formula	space group	system	method	remark	result
ZnPbO2	P4/nmm	-	r²SCAN	-	hole mass (harmonic mean over directions) 0.803 m_e
AgAuCsCl3	Ama2	-	GGA-PBE	doubtful	hole mass (harmonic mean over directions) 3.330 m_e
LaBi2O4Cl	P4/mmm	+0.75% shear strain between [110] and [001]	r²SCAN	-	hole mass (harmonic mean over directions) 1.043 m_e; energy relative to the unstrained cell 0.039 meV/atom; shear stress 0.098 GPa
TiZr2HfO8	P-42m	-	GGA-PBE	doubtful	hole mass (harmonic mean over directions) 2.411 m_e
AlGaS3	Cc	-0.75% isotropic strain within the (001) plane	GGA-PBEsol	doubtful	hole mass (harmonic mean over directions) 0.864 m_e
Ga2Al2P3As	Pm	+3.6% biaxial strain in the (100) plane, other dimensions held	rSCAN	-	hole mass (harmonic mean over directions) 0.254 m_e; energy relative to the unstrained cell 34.03 meV/atom; mean in-plane stress, positive in tension 6.692 GPa
SnGeS2	Pmc2_1	-	SCAN	-	hole mass (harmonic mean over directions) 0.560 m_e
AlGaInP3	P3m1	-	GGA-PBEsol	-	hole mass (harmonic mean over directions) 0.237 m_e